Simulation summary

Q: What does DFT (PBEsol) give for a nanosheet of WSeTe (remark: doubtful)?
A: The electron affinity χ is 3.87 eV.

Task: estimate the DFT (PBE) result for ordered AlSb0.5As0.5 (space group R3m) (-2.4% equibiaxial strain in (0001)).
Answer: length of lattice vector a 4.129 Å, lattice parameter c 21.02 Å, volumetric mass density 4.022 g/cm³, average nearest-neighbour interatomic distance 2.521 Å, shortest Al–X distance (X in the first shell) 2.483 Å and first-shell Al bond distance (max.) 2.684 Å

Task: estimate the r2SCAN meta-GGA result for Ti (space group I4/mmm) (remark: doubtful: it includes the strain energy of another functional's geometry).
Answer: ΔE relative to P6/mmm 149.2 meV atom⁻¹

Task: estimate the WC result for Sc3TlC (space group Pm-3m).
Answer: ΔH_f -0.72 eV atom⁻¹

Q: What does DFT (PBE) give for CoPtNi6Si4 (space group Pm) (-0.8% uniaxial deformation along [010])?
A: The length of lattice vector a is 5.170 Å, the cell length b is 3.691 Å, the lattice parameter c is 7.248 Å, the volumetric mass density is 8.627 g/cm³, the average nearest-neighbour interatomic distance is 2.321 Å and the shortest Co–X distance (X in the first shell) is 2.324 Å.

Q: What does SevenNet-0 (machine-learned potential) give for TaWMo2P4 (space group Cm)?
A: The Hill shear modulus is 62.25 GPa, the Young's modulus (Voigt–Reuss–Hill average) is 170.4 GPa, the VRH Poisson's ratio is 0.369, the aggregate compressional wave velocity V_P is 5.618 km s⁻¹, the polycrystalline transverse sound velocity is 2.562 km s⁻¹ and the Debye temperature from elastic constants is 349.4 K.

Q: What does GW (G₀W₀@PBE) give for Li2ZrN2 (space group P-3m1) (+3% uniaxial deformation along [11-20])?
A: The theoretical E_g^dir is 3.349 eV.

Q: What does DFT (PBE) give for Os (space group P63/mmc) (+3% biaxial strain in the (11-20) plane, other dimensions held)?
A: The average nearest-neighbour interatomic distance is 2.753 Å, the shortest Os–X distance (X in the first shell) is 2.753 Å and the first-shell Os bond distance (max.) is 2.816 Å.

Q: What does PBE0 give for CaPbSn2O6 (space group Amm2)?
A: The theoretical bandgap energy is 3.46 eV.

Task: estimate the Tersoff (force field) result for ordered Si0.25Ge0.75 (space group P-6m2) (+2% uniaxial deformation along [1-100]).
Answer: wavenumber of the lowest-lying optical phonon at the Brillouin zone centre (negative if imaginary) 74.76 cm^-1

Q: What does r2SCAN meta-GGA give for HfTi3N4 (space group Cmmm)?
A: The length of lattice vector a is 6.098 Å, the cell length b is 8.640 Å, the lattice parameter c is 3.062 Å, the volumetric mass density is 7.784 g/cm³, the average nearest-neighbour interatomic distance is 2.148 Å and the shortest Ti–X distance (X in the first shell) is 2.134 Å.

Task: estimate the MACE-MPA-0 (machine-learned potential) result for CaLa3As3S (space group P-6m2).
Answer: V/N 32.9 Å^3/atom